[r2SCAN+rVV10] RhPt2Sn [P4/mmm]: average DOS within approximately ±0.2 eV of the Fermi level = 0.608 states/eV per atom, average band velocity magnitude at EF = 3.123 10⁵ m/s